| Compound | Symmetry | Functional | Result |
|---|---|---|---|
| Sr$_3$NiAg | C2/m | DFT-r2SCAN | Sr 4d partial density of states at the Fermi level per eV per Sr atom 0.68; Ni 3d partial density of states at the Fermi level per eV per Ni atom 0.52; Ag 4d partial density of states at the Fermi level per eV per Ag atom 0.024 |
| MgGa | Cmcm | DFT-r2SCAN | Ga 4s partial density of states at the Fermi level per eV per Ga atom 0.036; Ga 4p partial density of states at the Fermi level per eV per Ga atom 0.47 |
| TbOsGa$_3$ | Pm$\bar{3}$m | DFT-r2SCAN | Tb 5d partial density of states at the Fermi level per eV per Tb atom 0.29; Os 5d partial density of states at the Fermi level per eV per Os atom 0.85; Ga 4s partial density of states at the Fermi level per eV per Ga atom 0.059; Ga 4p partial density of states at the Fermi level per eV per Ga atom 0.19 |
| Y2Ir3Si4 | Cmce | DFT-r2SCAN | Y 4d partial density of states at the Fermi level per eV per Y atom 0.47; Ir 5d partial density of states at the Fermi level per eV per Ir atom 0.42; Si 3p partial density of states at the Fermi level per eV per Si atom 0.25 |
| Y3PdAl3Si2 | P-62m | DFT-r2SCAN | Y 4d partial density of states at the Fermi level per eV per Y atom 0.53; Pd 4d partial density of states at the Fermi level per eV per Pd atom 0.27; Al 3p partial density of states at the Fermi level per eV per Al atom 0.25; Si 3p partial density of states at the Fermi level per eV per Si atom 0.17 |
| V$_{12}$NiPt$_3$ | Pmmm | DFT-r2SCAN | V 3d partial density of states at the Fermi level per eV per V atom 1.12; Ni 3d partial density of states at the Fermi level per eV per Ni atom 0.94; Pt 5d partial density of states at the Fermi level per eV per Pt atom 0.37 |
| MgZn$_4$Al | Immm | DFT-r2SCAN | Zn 3d partial density of states at the Fermi level per eV per Zn atom 0.008; Al 3p partial density of states at the Fermi level per eV per Al atom 0.29 |
| CuTaS2 | P63mc | DFT-r2SCAN | Cu 3d partial density of states at the Fermi level per eV per Cu atom 0.006; Ta 5d partial density of states at the Fermi level per eV per Ta atom 0.046; S 3p partial density of states at the Fermi level per eV per S atom 0.006 |
| Sc2VRu5B2 | P4/mbm | DFT-r2SCAN | Sc 3d partial density of states at the Fermi level per eV per Sc atom 0.36; V 3d partial density of states at the Fermi level per eV per V atom 0.60; Ru 4d partial density of states at the Fermi level per eV per Ru atom 0.75; B 2p partial density of states at the Fermi level per eV per B atom 0.21 |
| Ba$_2$Mg$_4$AgIn$_3$ | P$\bar{4}$m2 | DFT-r2SCAN | Ba 5d partial density of states at the Fermi level per eV per Ba atom 0.67; Ag 4d partial density of states at the Fermi level per eV per Ag atom 0.030; In 5s partial density of states at the Fermi level per eV per In atom 0.035; In 5p partial density of states at the Fermi level per eV per In atom 0.86 |
| CoPtSn$_4$ | R$\bar{3}$m | DFT-r2SCAN | Co 3d partial density of states at the Fermi level per eV per Co atom 0.36; Pt 5d partial density of states at the Fermi level per eV per Pt atom 0.091; Sn 5s partial density of states at the Fermi level per eV per Sn atom 0.046; Sn 5p partial density of states at the Fermi level per eV per Sn atom 0.18 |
| BaPt$_5$Ga$_2$ | Immm | DFT-r2SCAN | Ba 5d partial density of states at the Fermi level per eV per Ba atom 0.23; Pt 5d partial density of states at the Fermi level per eV per Pt atom 0.24; Ga 4s partial density of states at the Fermi level per eV per Ga atom 0.064; Ga 4p partial density of states at the Fermi level per eV per Ga atom 0.23 |
| La5Cu2Sb | I4/mcm | DFT-r2SCAN | La 5d partial density of states at the Fermi level per eV per La atom 1.12; La 4f partial density of states at the Fermi level per eV per La atom 0.11; Cu 3d partial density of states at the Fermi level per eV per Cu atom 0.13; Sb 5s partial density of states at the Fermi level per eV per Sb atom 0.029; Sb 5p partial density of states at the Fermi level per eV per Sb atom 0.16 |
| Fe$_2$Co$_3$ | R$\bar{3}$m | DFT-r2SCAN | Fe 3d partial density of states at the Fermi level per eV per Fe atom 0.26; Co 3d partial density of states at the Fermi level per eV per Co atom 0.51 |
| VCuZnAl | P4mm | DFT-r2SCAN | V 3d partial density of states at the Fermi level per eV per V atom 0.59; Cu 3d partial density of states at the Fermi level per eV per Cu atom 0.043; Zn 3d partial density of states at the Fermi level per eV per Zn atom 0.007; Al 3p partial density of states at the Fermi level per eV per Al atom 0.19 |
| Y$_4$Ni$_3$Ge$_{12}$ | Pmm2 | DFT-r2SCAN | Y 4d partial density of states at the Fermi level per eV per Y atom 0.41; Ni 3d partial density of states at the Fermi level per eV per Ni atom 0.27; Ge 4s partial density of states at the Fermi level per eV per Ge atom 0.023; Ge 4p partial density of states at the Fermi level per eV per Ge atom 0.17 |